Calculated properties

crystal  case  functional  remark  quadrupole coupling C_Q of ⁶⁷Zn [MHz]  field-gradient asymmetry η
a-In–Ga–Zn–O with cation ratio In:Ga:Zn = 5:1:6  Zn atom (neighbours O at 1.94, 1.98 and 2.03 Å; H at 1.64 Å; nearest metal Zn at 2.87 Å; 1.64 Å from the defect) at an O vacancy holding one H (charge +1; as H on metal; the missing O was bonded to 1 In and 2 Zn; nearest metals Zn at 1.9 Å, Zn at 2.0 Å, In at 2.3 Å, Zn at 2.8 Å and Zn at 3.1 Å)  HSE06 on r2SCAN geometries  such values missed their lab check; a learned potential made the glass; includes a lasting rearrangement of the glass  10.7  0.87